Calculated properties

At the r2SCAN+rVV10 level, C6H7BrO4 (P21) shows a B/G of 1.69, a longitudinal sound velocity of 3.05 km/s, a transverse acoustic velocity of 1.76 km/s, a Debye-averaged speed of sound of 1.95 km/s, a T$_{D}$ of 268 K and a minimum lattice thermal conductivity κ$_{min}$ of 0.78 W m⁻¹ K⁻¹.
According to r2SCAN, cubic Os$_{2}$MnAl (Fm$\bar{3}$m, cubic) has a nearest-neighbour bond length d(Os–Al) of 2.58 angstrom and a nearest-neighbour bond length d(Os–Mn) of 2.58 angstrom.
At the r2SCAN level, trigonal YMgZn$_{2}$Ga$_{2}$ (P$\bar{3}$m1, trigonal) shows a ⟨q$_{Bader}$⟩(Y) of 1.59 e, a ⟨q$_{Bader}$⟩(Mg) of 1.58 e, a ⟨q$_{Bader}$⟩(Zn) of -0.63 e and a ⟨q$_{Bader}$⟩(Ga) of -0.95 e.
At the r2SCAN level, monoclinic VRu$_{2}$Ir$_{6}$ (C2/m, monoclinic) shows a nearest-neighbour bond length d(Ru–Ir) of 2.65 angstrom, a shortest Ir–Ir bond length of 2.66 angstrom and a nearest-neighbour bond length d(V–Ir) of 2.66 angstrom.
At the r2SCAN level, trigonal Ce$_{2}$AgO$_{2}$S$_{2}$ (P$\bar{3}$m1, trigonal) shows a ⟨q$_{Bader}$⟩(Ag) of 0.40 e, a ⟨q$_{Bader}$⟩(Ce) of 2.14 e, a ⟨q$_{Bader}$⟩(O) of -1.29 e and a ⟨q$_{Bader}$⟩(S) of -1.05 e.
At the r2SCAN level, triclinic U$_{2}$NpPuS$_{4}$ (P$\bar{1}$, triclinic) shows an absolute local spin moment on U including SOC of 2.19 Bohr magnetons, an absolute local spin moment on Np including SOC of 3.49 Bohr magnetons and an absolute local spin moment on Pu including SOC of 4.67 Bohr magnetons.
According to r2SCAN+U+rVV10, rhombohedral CsBe$_{2}$VCl$_{8}$ (R$\bar{3}$, rhombohedral) has a volume per atom of 23.3 Å³/atom.
At the r2SCAN+U+rVV10 level, orthorhombic K$_{2}$AgCuBr$_{5}$ (Cmc2$_{1}$, orthorhombic) shows a formation energy per atom of -1.10 eV/atom.